Simulation summary

With DFT-r2SCAN, we obtain for a complex of interstitial H and Y incorporated on the Hf sublattice in ferroelectric orthorhombic HfO2 (charge 0, C1 symmetry, atom: the defect's H, with 1 O and 2 Hf as neighbours) an on-site force constant (stiffest axis, with all other atoms held) of 45.1 eV/Å², an on-site force constant (middle axis, with all other atoms held) of 3.29 eV/Å², an on-site force constant (softest axis, with all other atoms held) of 1.89 eV/Å² and a harmonic zero-point energy with H less that with D of 91 meV.